| crystal | space group | system | method | remark | surface energy [J/m²] |
|---|---|---|---|---|---|
| (010) WAs2 surface | Cmc21 | 11.7 Å thick layer | vdW-DF2 | doubtful: it includes the strain energy of another functional's geometry | 0.57 |